DFT results

## CNNbTa [R3m, no. 160], neutral C vacancy (V(C)), 28-atom supercell
vdW-DF results
density of states within about 0.4 eV of the Fermi level: 0.340 states/eV per atom

## CsCl-type HgLi, neutral H interstitial (H(i)), in the lithium-rich limit, using a cell of 32 atoms
RPBE results
remark: doubtful: it includes the strain energy of another functional's geometry
formation energy: 0.85 eV

## rock salt scandium monoantimonide, (001)-oriented surface, slab thickness = 14.7 Å
GGA-PBE results
density of states within about 0.2 eV of the Fermi level: 0.157 states/eV per atom

## Fe2Mn [P-3m1, no. 164], (0001)-oriented surface, slab thickness = 4.8 Å
GGA-PBE results
magnetic moment: 1.50 μB per atom

## orthorhombic lanthanum scandium oxide, (100)-oriented surface, slab thickness = 5.8 Å
GGA-PBE results
remark: doubtful: it includes the strain energy of another functional's geometry
surface energy: 1.09 J/m²

## NbW2Mo2 [Fmm2], (010) surface, 9.0 Å film
AM05 results
work function: 4.31 eV

## TiW2 [C2/m, no. 12]
r2SCAN+SOC results
remark: doubtful: it includes the strain energy of another functional's geometry
formation energy: -0.04 eV per atom

## ordered Mg0.5Zn0.5Cl2 [P2/m, no. 10]
PBE+D3(BJ) results
volume: 21.6 Å³ per atom

## Cu2CdSnTe4 [I-42m], Pd substituting for Cu, 1 in 8
GGA-PBEsol results
remark: doubtful
net spin moment of the cell: 0.468 μB
largest spin moment on one atom: 0.105 μB

## MoNbS8W2 [P-6m2, no. 187], As dopant on a S site (As(S)) (site 1 of 4), sublattice concentration 1/24
optB88-vdW results
remark: doubtful
density of states within about 0.4 eV of the Fermi level: 0.281 states/eV per atom

## CGeSi8Sn6 [Amm2, no. 38]
GGA-PBEsol results
density of states within about 0.4 eV of the Fermi level: 0.168 states/eV per atom

## Ga3AlN2As2 [Cmm2], neutral N vacancy, 32-atom cell
GGA-PBEsol results
remark: doubtful
density of states within about 0.4 eV of the Fermi level: 0.183 states/eV per atom